First-principles data

Task: estimate the HSE06 result for Ba4GeP (space group P4/mmm).
Answer: near-Fermi-level density of states (DOS, window half-width ≈ 0.2 eV) 0.546 states/eV per atom, Voigt–Reuss–Hill shear modulus 12.48 GPa, polycrystalline Young's modulus (Hill) 32.44 GPa, elastic modulus C11 43.36 GPa, elastic modulus C12 25.26 GPa and elastic modulus C13 12.37 GPa

Task: estimate the TM result for LaIrP (space group P63/mmc) (remark: doubtful: the average over energy may be far from the value at the Fermi level itself, and can even change the other way).
Answer: near-Fermi-level density of states (DOS, window half-width ≈ 0.2 eV) 0.838 states/eV per atom

Q: What does HSE06 give for HfVGe (space group P4/nmm)?
A: The near-Fermi-level density of states (DOS, window half-width ≈ 0.2 eV) is 0.272 states/eV per atom.

Task: estimate the r2SCAN result for Rh2ZnAl (space group Fm-3m) (-1% uniaxial strain along [001]).
Answer: near-Fermi-level density of states (DOS, window half-width ≈ 0.2 eV) 0.264 states/eV per atom, avg. Fermi velocity vF 8.199 10⁵ m/s, energy relative to the unstrained structure 0.979 meV atom⁻¹ and uniaxial stress (+ tensile, − compressive) -2.421 GPa

Q: What does BEEF-vdW give for VMn3Ge2C2 (space group P3m1)?
A: The near-Fermi-level density of states (DOS, window half-width ≈ 0.2 eV) is 0.494 states/eV per atom, the spin polarization ratio near the Fermi energy is -40.73 % and the highest spin magnetic moment among all atomic sites is 2.054 μ_B.

Q: What does vdW-DF-cx give for Ti3Ni2Ga (space group P4/mmm)?
A: The near-Fermi-level density of states (DOS, window half-width ≈ 0.2 eV) is 1.081 states/eV per atom.

Task: estimate the HSE06 result for Cu2GaSi (space group P4/mmm) (keeping the Ni2GaSi lattice).
Answer: near-Fermi-level density of states (DOS, window half-width ≈ 0.2 eV) 0.305 states/eV per atom

Q: What does AM05 give for TaRuAl (space group Cmcm)?
A: The near-Fermi-level density of states (DOS, window half-width ≈ 0.2 eV) is 0.406 states/eV per atom.

Q: What does r2SCAN give for BaVN3 (space group Cmcm)?
A: The near-Fermi-level density of states (DOS, window half-width ≈ 0.2 eV) is 0.148 states/eV per atom.

Task: estimate the r²SCAN+SOC result for Ti3CuAl2 (space group P3m1).
Answer: near-Fermi-level density of states (DOS, window half-width ≈ 0.2 eV) 0.944 states/eV per atom

Q: What does PBEsol+SOC give for CaAlNi4 (space group F-43m) (keeping the CaMgNi4 lattice)?
A: The near-Fermi-level density of states (DOS, window half-width ≈ 0.2 eV) is 0.820 states/eV per atom.

Task: estimate the HSE06 result for Gd3GaC (space group Pm-3m).
Answer: near-Fermi-level density of states (DOS, window half-width ≈ 0.2 eV) 0.268 states/eV per atom, spin polarization ratio near the Fermi energy -26.84 % and highest spin magnetic moment among all atomic sites 7.023 μ_B